Calculated properties

With ωB97M-V//r²SCAN+rVV10, we obtain for the reaction O-Zr(C5H5)(NMe2)2* + H → O-Zr(C5H5)(NMe2)* + HNMe2 (ligand's removal by a hydrogen atom; following O-H* + ZrCp(NMe2)3 → O-Zr(C5H5)(NMe2)2* + HNMe2; the grafted Zr is bonded to one O of the surface) on α-cristobalite SiO2(101) with 4.9 single silanols per nm² (1.63 nm² cell) (remark: not checked against measurements) a transition-state energy relative to the separated reactants of -0.26 eV. With ωB97M-V//r²SCAN+rVV10, we obtain for the reaction [C2H3O2]* + Ru(EtCp)(NC4H4) → EtCp* + [C2H3O2]Ru(NC4H4) (Ru(EtCp)(NC4H4) = (ethylcyclopentadienyl)(pyrrolyl)ruthenium) at a full inhibitor layer of acetic acid (bound by AcOH + NH2* → C2H3O2* + NH3; 4.3 per nm²) on amorphous Si3N4 with 4.3 NH2 and 4.3 NH per nm² (1.16 nm² cell) (remark: not checked against measurements; from a constrained structure, not a true saddle; its edge-sharing tetrahedra may be unusually reactive; one patch of a glass that a learned potential made; the slab has a lower form) a transition-state energy relative to the separated reactants of 4.65 eV and a surface reaction barrier starting from the adsorbed state of 5.64 eV. Calculations on the reaction HfCp(NMe2)3 → C11H22HfN3* + H* (by C-H scission; HfCp(NMe2)3 = (cyclopentadienyl)tris(dimethylamido)hafnium) at a full inhibitor layer of benzenethiol (bound by PhSH → C6H5* + S* + ½ H2; 1.9 per nm²), less one molecule per cell, on clean Ru(0001) (lateral cell area: 1.57 nm²) with rev-vdW-DF2//r²SCAN+rVV10 (remark: not checked against measurements) yield a transition-state energy relative to the separated reactants of -1.06 eV, a surface reaction barrier starting from the adsorbed state of 0.76 eV, a transition-state energy difference between the inhibited and uninhibited surfaces (inhibited − uninhibited, each at its best site) of 1.27 eV and a ΔE, separated reactants → adsorbed products of -1.81 eV. Calculations on the reaction O-H* + HfCl4 → O-HfCl3* + HCl at a full inhibitor layer of (dimethylamino)trimethylsilane (bound by SiMe3(NMe2) + H* → SiC3H9* + C2H7N; 2.7 per nm²), less one molecule per cell, on amorphous Al2O3 with 7.2 OH per nm² (1.11 nm² cell) with r²SCAN+rVV10 (remark: not checked against measurements; one patch of a glass that a learned potential made; the slab has a lower form) yield a transition-state energy relative to the separated reactants of -0.95 eV, a surface reaction barrier starting from the adsorbed state of 0.89 eV, a transition-state energy difference between the inhibited and uninhibited surfaces (inhibited − uninhibited, each at its best site) of 0.74 eV, a ΔE, separated reactants → adsorbed products of -0.96 eV and an overall reaction energy, separated reactants to separated products of -0.92 eV.